Computed values

SiF<sub>4</sub>* → SiF<sub>3</sub>* + F* on Ir(211) precovered with 16.4 Si/nm² (1.09 nm² cell) was studied in optB88-vdW//rev-vdW-DF2 (remark: not checked against measurements; the surface itself rearranges; the layer rearranges into a lower form than its reference; the layer is metastable), where its energy of reaction with all species adsorbed separately equals -0.72 eV. Within RPBE//rev-vdW-DF2, the reaction Ni(Me-amd)* → Ni(CH3NC(CH2)NCH3)* + H* on Si-terminated NiSi2(111) (Me-amd: N,N'-dimethylacetamidinate) (remark: this method puts whole depositions too far uphill) is found to have an energy of reaction with all species adsorbed separately of 1.25 eV.